First-principles data

C12H14N4O5 [P-1] by r2SCAN+rVV10 shifted to the HSE06 gap -> refractive index at long wavelengths 1.78, electronic permittivity 3.18, refractive index at 589 nm 1.85, birefringence at long wavelengths 0.491, birefringence at 589 nm 0.577, Abbe number 13
RhTe6Br3 [R-3c] by r2SCAN+rVV10 -> distance to the next valence band 0.00 eV
cubic Fr₂MoBr₆ [Fm3̄m] by r2SCAN+U+rVV10 -> site moments (Mo) 1.62 μB
Pr2MoB2O9 [P-1] by HSE06 (remark: 4f levels left out) -> calculated least direct gap 4.80 eV